First-principles data

Calculations on Pd on Ga's site in wurtzite GaN (P63mc) (charge +1, spin 1, about C3v symmetry, nucleus: Ga with 4 N at 1.93 to 1.98 Å, 3.18 Å from the atom with the most spin, mean of 3 alike) with HSE06 yield a quadrupole coupling eQVzz/h of ⁶⁹Ga of 14.1 MHz, a field-gradient asymmetry η of 0.38, a net spin on the atom (in its Voronoi cell) of -0.001 electrons, a net s spin on the atom (in its PAW sphere) of -0.002 electrons, a net p spin on the atom (in its PAW sphere) of -0.004 electrons and a net d spin on the atom (in its PAW sphere) of 0.003 electrons.